{"formula": "P6_3mc ZnO with a substitutional Ti_Zn concentration of 8.8×10²⁰ cm⁻³ (2.08% of Zn sites)", "case": "periodic neutral impurities, r2SCAN lattice of the undoped host, spin-orbit coupling neglected", "xc": "r²SCAN", "remark": "not checked against measurements", "mean energy of the second-lowest Ti d level in the conduction band (above the valence band edge) [eV]": 2.96, "bottom of the second-lowest Ti d level in the conduction band (above the valence band edge) [eV]": 2.92, "top of the second-lowest Ti d level in the conduction band (above the valence band edge) [eV]": 3.02, "filling of the second-lowest Ti d level in the conduction band [%]": 0.0, "share on Ti of the second-lowest Ti d level in the conduction band [%]": 65}